Compound, Symmetry, Method, Density of states within about 0.2 eV of the Fermi level [states/eV per atom], Mean Fermi velocity [10⁵ m/s]
Au2SnSb, R3m, WC, 0.453, 9.533